[r2SCAN] CeCs₂I₅Br in Cm: ΔE_mix vs. P-3m1 Cs₂CeBr₆ and P-3m1 Cs₂CeI₆ = 2.846 meV atom⁻¹
[SOGGA] CeCs₂I₃Br₃ in P1: ΔE_mix vs. P-3m1 Cs₂CeBr₆ and P-3m1 Cs₂CeI₆ = 5.295 meV atom⁻¹